First-principles data

When the reaction CH3C(C)NH2* → CH3C(C)NH* + H* on Pt(111) is calculated with optB88-vdW//rev-vdW-DF2 (remark: not checked against measurements), the ΔE of reaction with adsorbates at infinite separation is 0.62 eV.
We ran ωB97M-V/SMD//B3LYP-D4 with no outer waters on aqueous-phase [TaO(C7H4O3)(OH)2(H2O)]− (distorted octahedral, singlet, ligand bound by 1 carboxyl O and 1 phenolic O; ligand, in any protonation state: salicylate) and found that its Wiberg bond order from Ta to the ligand's phenolic O is 0.59, its Wiberg index of the tantalum–carboxyl oxygen bond is 0.50, its WBI(Ta–O_oxo) is 1.68, its lowest Ta–OH WBI is 0.79, its highest WBI among the Ta–OH bonds is 0.80 and its Wiberg bond index between tantalum and the aqua ligand is 0.18.
We ran r2SCAN+rVV10 on the reaction NH3(g) → NH2* + H* (dissociative adsorption; NH2 goes to the In rest atom and H to the In adatom) at an adatom and the nearest rest atom (bare In and bare In) on clean InN(0001)-2×2 with In adatoms (1.30 nm² cell) (remark: its electronic state is in doubt; the path was followed in a higher electronic state) and found that its ZPE(product) − ZPE(separated reactants) is -0.05 eV.
When an N atom (bonded to 2 C and Zr; one of 3 alike) of intact adsorbed Zr(NEtMe)4 on dried non-crystalline SiO2 with strained, surface-exposed Si and free OH at an areal density of 1.4 nm⁻² (areal coverage of 0.69 per square nanometer) is calculated with r2SCAN ΔSCF on r2SCAN+rVV10 geometries (remark: its lab check passed, but had no case like this; one small patch, and a learned potential made the glass; the surface is metastable, as it has a lower form; at best metastable, as a reacted form is lower), the N 1s BE (vs. E_vac of the adsorbate-free surface, one-point calibration to experiment) is 403.21 eV.
We ran r2SCAN on Si_As at the Ga core of the perfect 60° dislocation in gallium(III) arsenide [F-43m, no. 216] (Burgers vector 1/2⟨110⟩, line along ⟨110⟩, glide plane (111), core structure: glide set, with a 5/7 ring and a single period, one defect per 16.0 Å of line) (remark: this method missed its lab check in Si; includes the potential of a charged line, which depends on the cell) and found that its binding energy to the dislocation (positive = attractive) at a Fermi level 0.16 eV above the VBM is 0.36 eV and its binding energy to the dislocation (positive = attractive) at a Fermi level 0.72 eV above the VBM is 0.36 eV.
We ran LAK with a full core hole on r2SCAN geometries on an O atom (neighbours Ga at 2.01 Å (which has 6 O), In at 2.07 Å (6 O), In at 2.11 Å (6 O)) in a-In-Ga-O (cation ratio In:Ga = 2:1) (defect-free, melt-quenched sample 3, broadened by 1 eV, energy scale aligned to the experimental peak of ZnO) (remark: such values missed their lab check; a learned potential made the glass) and found that its O K-edge onset energy (σ = 0.25 Mb) is 531.15 eV, its O K-edge XAS centroid (528–548 eV) is 538.45 eV, its O K-edge XAS peak position (1st of 2 peaks) is 533.4 eV and its position of the 2nd of 2 oxygen K-edge absorption peaks is 539.7 eV.
When Ca in solid solution in titanium mononitride [Fm-3m, no. 225] (chemical potentials bounded by the elemental phases or spontaneous vacancy formation, competing compounds not considered) is calculated with RPBE on r2SCAN geometries (remark: the same calculation in r2SCAN missed its lab check), the Ti-rich equilibrium activation enthalpy of diffusion via V_Ti, with its most stable site as the zero of energy is 5.09 eV and the equilibrium activation energy for diffusion by the Ti vacancy mechanism, relative to its most stable site (N-rich limit) is 3.33 eV.
When a shorted capacitor of tetragonal (P4mm) BaTiO3 (001) on SrO-ended SrRuO3(001) and under Pd(001) (17 cation planes thick, ending in TiO2, cubic perovskite SrRuO3 and fcc Pd strained to fit the film, abrupt single-domain model) is calculated with r2SCAN+rVV10 (remark: not checked against measurements), the lower principal strain of the bottom electrode to fit the film (positive if tensile) is 1.2 %, the higher principal strain of the bottom electrode to fit the film (positive if tensile) is 1.2 %, the lower principal strain of the top electrode to fit the film (positive if tensile) is 1.7 % and the higher principal strain of the top electrode to fit the film (positive if tensile) is 1.7 %.
We ran r2SCAN on an H atom (neighbours In at 1.80 Å (which has 5 O), In at 2.12 Å (5 O); nearest O at 2.60 and 2.60 Å) at interstitial H (charge -1; as H on metal; nearest metals In at 1.8 Å, In at 2.1 Å, In at 3.1 Å, Ga at 3.3 Å and Ga at 3.3 Å) in amorphous In-Ga oxide (In:Ga = 1:1) (remark: such values missed their lab check, which had only other elements; a learned potential made the glass; usually not the lowest form at this charge; includes a lasting rearrangement of the glass) and found that its ²H quadrupole coupling constant C_Q is 0.066 MHz and its electric field gradient asymmetry parameter is 0.10.
When a hydroxyl's O at interstitial H (charge +1) in amorphous InGaZnO4 (cooled at 270 K/ps) is calculated with LAK on r2SCAN geometries (remark: such values missed their lab check; a learned potential made the glass; some sites include a lasting rearrangement of the glass), the average absolute ¹⁷O quadrupole coupling constant C_Q for the 6 sites where O is bonded to 1 In and 2 Zn is 5.72 MHz.
We ran vdW-DF2 on adsorbed CH3CO2H on the bare (100) facet of ZrN (coverage 0.73 per nm², reacted: split into C2H3O2 (on Zr) and H (on Zr), 1 O-H bond opened) (remark: the same calculation in r2SCAN+rVV10 missed its lab check; other products may be lower) and found that its reactive adsorption energy E_ads vs. gas-phase adsorbate (more negative = stronger binding) is -3.50 eV.
When the reaction Si(OH)3-OHf(OH)3 + HF2⁻ (aqueous Si–O cleavage, Hf silicate cluster model) (3 added explicit waters, c(etchant) = 1 mol/L, along the associative path) is calculated with PBE0-D3(BJ)/SMD//B3LYP-D4 (remark: this method missed its lab check; the change with temperature is unreliable; the metal has fewer neighbors than in many solids, so may react far more easily than its film; the metal may hold too few waters; forms with a further bridge, which can be much lower, were left out), the log10 of the Eyring rate constant per bond (s⁻¹) at 80 °C and 1 M etchant is 3.0.
When a surface O atom (bonded to Hf, and to Co of the adsorbate; accepting an H bond from O; 0.1 Å below the adsorbate-free surface's top heavy atom) beside the adsorbed product of the step O-H* + CoCp2 → O-Co(C5H5)* + CpH on hydroxylated (-111) surface of monoclinic HfO2 with 2.3 terminal and 2.3 bridging OH groups per nm² (areal coverage of 0.76 per square nanometer) is calculated with r2SCAN ΔSCF on r2SCAN+rVV10 geometries (remark: its lab check passed, but had no case like this; the product may have lower forms; less sure, as electrons probably drifted into a level that the hole pulls down), the O 1s BE (vs. E_vac of the adsorbate-free surface, one-point calibration to experiment) is 534.06 eV, the O 1s BE shift from the substrate signal is -1.14 eV and the O 1s core-level shift from the substrate line (final-state part only) is -0.22 eV.
When the intermediate in the aqueous oxidation of the Si-Si bond of SiH(OH)2-SiH3 (a cluster model of silicon) by H2O2 with HF (3 further explicit waters, etchant at 1 mol/L, its parts already together, multistep oxidation; at this point: adduct) is calculated with ωB97M-V/SMD//B3LYP-D4, the Wiberg bond order (WBO) of the silicon–silicon bond to the leaving group is 0.89, the partial charge on the central Si from IAO population analysis is 1.22 e and the leaving Si atom charge (IAO) is 0.29 e.
We ran r2SCAN on an O atom (bonded to 1 In and 2 Ga; 2.89 Å from the defect) at an O vacancy holding two H (charge +2; as one H on metal and a hydroxyl; the missing O was bonded to 1 In, 1 Ga and 1 Zn; nearest metals Ga at 2.0 Å, In at 2.2 Å, Zn at 2.2 Å, Ga at 3.2 Å and Ga at 3.8 Å) in amorphous 1:4:1 indium-gallium-zinc oxide (remark: such values missed their lab check; a learned potential made the glass) and found that its ¹⁷O quadrupole coupling C_Q (eQV_zz/h) is 4.10 MHz and its electric field gradient asymmetry parameter is 0.74.
We ran PBEsol on Re diffusion along the coincidence interface of Mo(001) with TiN(001) (lattices matched 8:9 by surface cells, in-plane rotation 45°, TiN lattice strained to fit by -0.7% and -0.7%) (remark: the same calculation in r2SCAN missed its lab check; an idealized interface) and found that its Ea along [010], with any defect formation energy included is 3.12 eV, its Ea along [-100], with any defect formation energy included is 3.12 eV, its change in diffusion activation energy from bulk to boundary (direction of lowest activation energy) is -1.19 eV and its Qgb,min − Q_bulk + E_seg is -1.84 eV.
We ran ωB97M-V/SMD//B3LYP-D4 with 12 explicit outer waters on [Pb(C6H4O7)(H2O)]2− in water (seesaw, singlet, ligand bound by 1 alcohol O and 2 carboxyl O; ligand, in any protonation state: citrate) and found that its total charge on the outer waters from IAO population analysis is -0.72 e.
We ran rev-vdW-DF2 on adsorbed SiH3CH3 on Co/Si-terminated CoSi2(110) (remark: this method missed its lab check on binding energies; some starts fell apart, so it may be short-lived) and found that its harmonic free energy of adsorption at 10 Pa and 200 °C is 0.73 eV, its harmonic free energy of adsorption at 10 Pa and 300 °C is 0.93 eV and its harmonic free energy of adsorption at 10 Pa and 400 °C is 1.13 eV.
We ran HSE06 on r2SCAN geometries on an In atom (bonded to 6 O; 3.20 Å from the defect) at interstitial H (charge +1; as a hydroxyl; nearest metals In at 2.5 Å, In at 2.6 Å, Ga at 2.6 Å, Zn at 2.7 Å and In at 2.7 Å) in amorphous 2:1:3 indium-gallium-zinc oxide (remark: such values missed their lab check, which had only other elements; a learned potential made the glass) and found that its ¹¹⁵In quadrupolar coupling constant C_Q is -358 MHz.
When Cl on O's site in amorphous In-Zn oxide (In:Zn = 1:1) (at an O site originally bonded to In at 2.10 Å, In at 2.14 Å, In at 2.17 Å, In at 2.18 Å) is calculated with DD-PBE0 (remark: a learned potential made the glass; not checked against measurements; one site in one model), the Fermi level, counted upwards from the conduction band minimum, at which the ion takes two electrons and parts into a neutral O vacancy and a distant ion (charge +1) is 0.23 eV.
When Al(CH3)2* on Al/Sc-terminated Al3Sc(111) bearing 2.5 pre-adsorbed N,N′-dimethylacetamidinate (Me-amd) ligands per nm² (2.03 nm² cell, Me-amd: N,N'-dimethylacetamidinate) is calculated with r2SCAN+rVV10//rev-vdW-DF2 (remark: the same calculation in rev-vdW-DF2 missed its lab check on clean surfaces; the clean surface's cell may differ in width), the adsorption energy relative to that on the clean surface (positive = destabilized) is -0.14 eV.
When WO2Cl2(g) + CH3C(O)OH(g) → WO2(CH3C(O)O)Cl(g) + HCl(g) is calculated with ωB97X-D3(BJ), the entropy of activation at 298 K and 1 bar (singlet pathway, from separated reactants) is -170.6 J/(mol K) and the ZPE contribution to ΔH‡ relative to the separated reactants on the singlet surface is -6.9 kJ mol⁻¹.
When a regular Si-O bond near the interface of monoclinic HfO2(001) on amorphous SiO2 (0.6 Å into the amorphous SiO2 from interface 2, total charge 0, reaction: Si-O + H2 → Si-H + H-O) is calculated with r2SCAN+rVV10 (remark: one path at one site in one model; the bonds that change differ from those named; not checked against measurements), the formation energy of the initial state from the neutral site and gas-phase H2 is -0.12 eV, the transition-state energy relative to the isolated neutral site and gas-phase H2 is 2.91 eV and the final-state energy on the reaction path, measured from the unreacted neutral site and isolated H2 is 2.04 eV.
When a top La atom (originally bonded to 8 Cl) carrying 2 N2H4 on LaCl3(10-10) facet (simulation cell with a 1.96 nm² cross-section parallel to the surface) is calculated with r2SCAN+rVV10 (remark: a state may be metastable), the Bader partial charge on the lanthanum atom is 2.15 e, the combined Bader charge of the ligands is 0.16 e, the outward atomic displacement of La is 0.47 Å, the shortest La–surface bond length is 2.94 Å and the Nb(La–surface), remaining is 8.